Calculated properties

Calculations on an O atom (bonded to 2 Ga and 1 Zn at 1.82 to 1.92 Å) in In-Ga-Zn oxide (amorphous, 1:3:2 metal atomic ratio) (defect-free, quenched sample 5) with LAK on r2SCAN geometries (remark: such values missed their lab check; a learned potential made the glass) yield a quadrupole coupling C_Q of ¹⁷O of 4.37 MHz.
Calculations on the silylation channel of the gas-phase MoBr₄ + SiH₄ reaction leading to Mo(SiH₃)Br₃ + HBr with r2SCAN-D4//ωB97X-D3(BJ) (remark: not checked against measurements) yield an activation enthalpy at 298 K (from separated reactants, triplet path) of 113.5 kJ/mol.
Calculations on the third intermediate in the aqueous cleavage of the Si-N bond of Si(NH2)2F-NHSiH3 (a cluster model of silicon nitride) by F⁻ (3 further explicit waters, etchant at 1 mol/L, associative path; at this point: adduct) with B3LYP-D4/C-PCM yield a Si-N distance (bond to the leaving group) of 1.852 Å, a Si-O distance (new bond) of 1.766 Å and an angle between the new bond and the bond to the leaving group of 175 degrees.
Calculations on SO2 adsorbed on Ir(111), with a quarter layer of O in fcc hollows (2×2) (coverage 0.98 per nm², intact) with rev-vdW-DF2 (remark: not checked against measurements; a bond of the surface opens) yield an adsorption energy (negative if bound) of -1.50 eV.